Computed values

Compound & Space group & System & Functional & Distance from the Ba atom to its nearest neighbour, N (charge +2) [Å] & Displacement of the Ba atom from the lattice site (charge +2) [Å] & Distance from the Ba atom to its nearest neighbour, N (charge 0) [Å] & Displacement of the Ba atom from the lattice site (charge 0) [Å] & Distance from the Ba atom to its nearest neighbour, N (charge -1) [Å] & Displacement of the Ba atom from the lattice site (charge -1) [Å] \\
\hline
InAl7N8 & Cm & Ba on Al's site, an ordered alloy, on the 2a site with 4 N neighbours at a mean 1.91 Å & hybrid DFT (HSE06) & 2.40 & 0.10 & 2.41 & 0.16 & 2.41 & 0.12 \\